r²SCAN+rVV10 run on orthorhombic MgK2Br3F [Immm, No. 71] finished: average electron effective mass = 0.36 mₑ
r2SCAN meta-GGA run on monoclinic MgAlO5As [C2/c, No. 15] finished: average electron effective mass = 0.45 mₑ
r²SCAN+rVV10 run on SmOI [P4/nmm] finished: average electron effective mass = 1.30 mₑ
r2SCAN meta-GGA run on Na2TlGdO4 [Fmmm] finished: average electron effective mass = 0.38 mₑ
r2SCAN meta-GGA run on monoclinic BeCaB2O5 [P2_1/c, No. 14] finished: average electron effective mass = 0.98 mₑ
r2SCAN meta-GGA run on T1-phase sodium metaniobate [Cmcm, No. 63] finished: average electron effective mass = 0.51 mₑ
r²SCAN+rVV10 run on monoclinic NdRbSiSe4 [P2_1/m, No. 11] finished: average electron effective mass = 0.93 mₑ
r²SCAN+rVV10 run on rhombohedral TmTlSe2 [R-3m, No. 166] finished: average electron effective mass = 0.86 mₑ
r2SCAN meta-GGA run on Na2AmIO6 [R-3] finished: average electron effective mass = 4.90 mₑ
r²SCAN+rVV10 run on C6H14Mo2N2O8S4Zn [P21] finished: average electron effective mass = 47.00 mₑ
r2SCAN meta-GGA run on triclinic Mo4SrBa3O16 [P1, No. 1] finished: average electron effective mass = 3.50 mₑ
r2SCAN meta-GGA run on K4(O2)6Br [Im-3] finished: average electron effective mass = 3.90 mₑ
r²SCAN+U+rVV10 run on monoclinic CrIn2ZnCl6 [Cm, No. 8] finished: average electron effective mass = 3.30 mₑ
r²SCAN+U run on monoclinic Mo2MgO4 [Cm, No. 8] finished: average electron effective mass = 2.80 mₑ
r²SCAN+U run on tetragonal PuNiK2O6 [I4/mmm, No. 139] finished: average electron effective mass = 3.10 mₑ
r2SCAN meta-GGA run on monoclinic KBS3 [P2_1/c, No. 14] finished: average electron effective mass = 3.00 mₑ
r2SCAN meta-GGA run on Ba3Lu4O9 [R3] finished: average electron effective mass = 0.58 mₑ
r²SCAN+rVV10 run on (NH4)2ZnF4 [P21/c] finished: average electron effective mass = 0.51 mₑ
r2SCAN meta-GGA run on monoclinic Mg2BiLiNa2O6 [C2/m, No. 12] finished: average electron effective mass = 0.55 mₑ
r²SCAN+rVV10 run on RbKSiTeS2 [C2/m] finished: average electron effective mass = 1.00 mₑ
r2SCAN meta-GGA run on cubic SnIrZrLi [F-43m, No. 216] finished: average electron effective mass = 1.90 mₑ
r2SCAN meta-GGA run on BaSnF6 [Cmme] finished: average electron effective mass = 0.72 mₑ
r²SCAN+rVV10 run on monoclinic ScPaBa2As4 [P2/m, No. 10] finished: average electron effective mass = 0.36 mₑ
r²SCAN+U run on tetragonal MoCs3F6 [I4/mmm, No. 139] finished: average electron effective mass = 0.50 mₑ
r2SCAN meta-GGA run on rhombohedral Np3Na3GeS8 [R-3m, No. 166] finished: average electron effective mass = 4.50 mₑ
r2SCAN meta-GGA run on monoclinic AgGe2O6As [C2/c, No. 15] finished: average electron effective mass = 1.40 mₑ
r²SCAN+U run on trigonal UCrBiO6 [P-31c, No. 163] finished: average electron effective mass = 40.00 mₑ
r²SCAN+rVV10 run on rhombohedral ordered Zr0.75Ti0.25S2 [R-3m, No. 166] finished: average electron effective mass = 0.74 mₑ
r2SCAN meta-GGA run on triclinic ZnLi10P4S16 [P1, No. 1] finished: average electron effective mass = 1.20 mₑ
r2SCAN meta-GGA run on rhombohedral Sr6YAlB6O18 [R-3, No. 148] finished: average electron effective mass = 0.54 mₑ
r2SCAN meta-GGA run on rhombohedral AgPF6 (silver(I) hexafluorophosphate) [R-3, No. 148] finished: average electron effective mass = 0.65 mₑ
r²SCAN+rVV10 run on orthorhombic C7H5CuN3O2 [Pnma, No. 62] finished: average electron effective mass = 11.00 mₑ